Calculated properties

hybrid DFT (HSE06) predicts that an Al atom (bonded to 3 O at 1.75 to 1.77 Å and 1 F at 1.83 Å; bonded to the added F; 0.5 Å into the amorphous Al2O3 from the interface) at an O vacancy with added F (charge +1; 0.9 Å into the amorphous Al2O3 from the interface) in a stack of amorphous Al2O3 on β-Ga2O3(-201) (remark: one small model of the interface; the glass has partly ordered) has a ground-state IAO charge of Al of 1.39 e.

hybrid DFT (HSE06) predicts that an Al atom (bonded to 5 O at 1.76 to 1.95 Å; 5.0 Å into the amorphous Al2O3 from the interface) in a stack of (100)-oriented orthorhombic HfO2 on amorphous Al2O3 (remark: one small model of the interface) has a ground-state IAO charge of Al of 1.31 e.

hybrid DFT (HSE06) gives an Al atom (bonded to 4 O at 1.69 to 1.84 Å; 1.6 Å into the amorphous Al2O3 from the interface) in a stack of Al2O3 film on the Ge(001) substrate (remark: one small model of the interface) a ground-state IAO charge of Al of 1.33 e.

hybrid DFT (HSE06) predicts that an Al atom (bonded to 4 N at 1.88 to 1.93 Å; 1.4 Å into the Al0.25Ga0.75N from the interface at the N face (000-1) of Al0.25Ga0.75N) in a stack of SiO2/Al0.25Ga0.75N system (polar Al0.25Ga0.75N orientations) (remark: one small model of the interface) has a ground-state IAO charge of Al of 1.07 e.

hybrid DFT (HSE06) predicts that an Al atom (bonded to 2 N at 1.79 to 1.85 Å and 3 O at 1.82 to 1.99 Å; 1.3 Å into the amorphous Al2O3 from the interface) in a stack of amorphous Al2O3 film on amorphous Si3N4 (remark: one small model of the interface) has a ground-state IAO charge of Al of 1.19 e.

hybrid DFT (HSE06) predicts that an Al atom (bonded to 4 O at 1.81 to 1.95 Å and 1 N at 1.94 Å; 1.0 Å into the amorphous Al2O3 from the interface at the N face (000-1) of GaN) in a stack of Al2O3 on GaN(0001) (remark: one small model of the interface; the glass has partly ordered) has a ground-state IAO charge of Al of 1.26 e.

hybrid DFT (HSE06) predicts that an Al atom (bonded to 5 O at 1.83 to 1.94 Å; 3.7 Å from the defect's centre; 3.6 Å into the amorphous Al2O3 from the interface) at an O vacancy with added 2 H (charge +2; 0.1 Å into the amorphous Al2O3 from the interface) in a stack of amorphous Al2O3 film on amorphous InGaZn4O7 (remark: one small model of the interface; includes a wider rearrangement of the stack; atoms move off their sites) has a ground-state IAO charge of Al of 1.35 e.

hybrid DFT (HSE06) predicts that an Al atom (bonded to 1 H at 1.69 Å and 4 O at 1.84 to 1.92 Å; bonded to the added H; 3.6 Å into the amorphous Al2O3 from the interface) at interstitial H (charge -1; 2.3 Å into the amorphous Al2O3 from the interface) in a stack of (100)-oriented orthorhombic Hf0.5Zr0.5O2 on amorphous Al2O3 (remark: one small model of the interface; the alloy is an ordered stand-in; includes a wider rearrangement of the stack; atoms move off their sites) has a ground-state IAO charge of Al of 1.22 e.

hybrid DFT (HSE06) gives an Al atom (bonded to 1 F at 1.73 Å and 3 O at 1.74 to 1.75 Å; bonded to the added F; 3.7 Å into the amorphous Al2O3 from the interface) at an O vacancy with added F (charge +1; 2.3 Å into the amorphous Al2O3 from the interface) in a stack of amorphous Al2O3 film on amorphous InGaZnO4 (remark: one small model of the interface) a ground-state IAO charge of Al of 1.40 e.

hybrid DFT (HSE06) predicts that an Al atom (bonded to 6 O at 1.84 to 2.02 Å; 1.2 Å into the amorphous Al2O3 from the interface) in a stack of amorphous Al2O3 film on amorphous In3GaZn2O8 (remark: one small model of the interface) has a ground-state IAO charge of Al of 1.26 e.

hybrid DFT (HSE06) predicts that an Al atom (bonded to 4 N at 1.89 to 1.90 Å; 6.1 Å into the Al0.25Ga0.75N from the interface at the N face (000-1) of GaN) in a stack of Al0.25Ga0.75N coherently grown on (0001)-oriented GaN (remark: one small model of the interface; the alloy is an ordered stand-in) has a ground-state IAO charge of Al of 1.08 e.

hybrid DFT (HSE06) gives an Al atom (bonded to 5 O at 1.74 to 2.08 Å; 5.2 Å into the amorphous Al2O3 from the interface) in a stack of Al2O3 on As-terminated GaAs(001) (remark: one small model of the interface) a ground-state IAO charge of Al of 1.35 e.